pyrite-type plumbic oxide, chlorine substitutional on oxygen (ClO), 1 out of 16 by HSE06 hybrid DFT (remark: doubtful: it includes the strain energy of another functional's geometry) => substitution energy 1.35 eV
calcium lanthanum silicide (CaLaSi<sub>2</sub>), (001) slab, about 13 Å thick, orientation given in the ordered crystal's axes, with germanium in place of the outermost silicon by OFR2 => density of states within about 0.2 eV of the Fermi level 0.465 states/eV per atom
ordered V<sub>2</sub>Ge<sub>0.5</sub>Si<sub>0.5</sub>N [P-6m2] by r2SCAN+SOC => density of states within about 0.4 eV of the Fermi level 0.741 states/eV per atom
GeSiC [I41md], (110) surface, 5.9 Å film by HSE06 hybrid DFT => density of states within about 0.4 eV of the Fermi level 0.229 states/eV per atom